WMoIrRh intermetallic (space group Pmmm) was studied in rev-vdW-DF2, where its heat of formation equals -0.25 eV/atom. Within DFT (r2SCAN), PtNiCu3Al5 intermetallic (space group P4mm) is found to have a heat of formation of -0.47 eV/atom. MnGeTe4 (space group C2/m) was studied in DFT-PBEsol (remark: doubtful: it includes the strain energy of another functional's geometry), where its heat of formation equals -0.11 eV/atom. Mo4InAlC2 (molybdenum indium aluminum carbide) (space group P-6m2) was studied in SOGGA, where its heat of formation equals -0.15 eV/atom. Within hybrid DFT (HSE06), BaSrPb (space group P4/nmm) is found to have a heat of formation of -0.64 eV/atom. ZrV2N (zirconium vanadium nitride) (space group Cmmm) was studied in PET-OMAD-S (machine-learned potential), where its heat of formation equals -0.87 eV/atom. Cd5MgS3Te3 (space group Cm) was studied in DFT (r2SCAN), where its heat of formation equals -0.76 eV/atom. Li2VF6 (lithium vanadium fluoride) (space group P-31m) was studied in DFT-PBEsol, where its heat of formation equals -2.93 eV/atom. Within DFT (r2SCAN), Nb3Mo2WC2N4 (space group Cm) is found to have a heat of formation of -0.59 eV/atom. RaCaScSbO6 (space group F-43m) was studied in DFT (r2SCAN), where its heat of formation equals -2.87 eV/atom. Mg2N (magnesium nitride) (space group R-3m) was studied in rVV10, where its heat of formation equals -0.57 eV/atom. Within SevenNet-l3i5 (machine-learned potential), Fe4Ni2GaSn (space group P-4m2) (remark: doubtful: it relaxed to a cell whose proportions differ from the given one's by over 8%) is found to have a heat of formation of -0.12 eV/atom. Within DFT (LDA), GeSi8C (space group R3m) (remark: doubtful: it includes the strain energy of another functional's geometry) is found to have a heat of formation of 0.20 eV/atom. CaCd intermetallic (space group Pnma) was studied in rVV10 (remark: doubtful: it includes the strain energy of another functional's geometry), where its heat of formation equals -0.33 eV/atom. V5Co intermetallic (space group Cmmm) was studied in DFT (r2SCAN) (remark: doubtful: it includes the strain energy of another functional's geometry), where its heat of formation equals -0.07 eV/atom. NbTe2 (niobium telluride) (space group P6_3/mmc) was studied in r2SCAN+rVV10, where its heat of formation equals -0.52 eV/atom. Within hybrid DFT (HSE06), Al6NAs5 (space group R3) is found to have a heat of formation of -0.65 eV/atom. IrNi3Ge2Si2 (space group Pm) was studied in DFT (r2SCAN), where its heat of formation equals -0.42 eV/atom. Ga4NP3 (space group P3m1) was studied in MS2 (remark: doubtful: it includes the strain energy of another functional's geometry), where its heat of formation equals -0.27 eV/atom. Ti2Al2WRu3 intermetallic (space group P4mm) was studied in DFT (r2SCAN), where its heat of formation equals -0.55 eV/atom. TaCo5 intermetallic (space group Cmmm) (ferromagnetic) was studied in DFT-PBEsol, where its heat of formation equals -0.11 eV/atom. Within OFR2, Sr2Pd4ZnSi3 (strontium palladium zinc silicide) (space group P-4m2) is found to have a heat of formation of -0.71 eV/atom. NiGe2SeTe2 (space group I4/mmm) was studied in SOGGA11 (remark: not the ground state; doubtful: it includes the strain energy of another functional's geometry), where its heat of formation equals -0.12 eV/atom. Mg4LaIn3 intermetallic (space group P4/mmm) was studied in PET-OMat-S (machine-learned potential), where its heat of formation equals -0.22 eV/atom.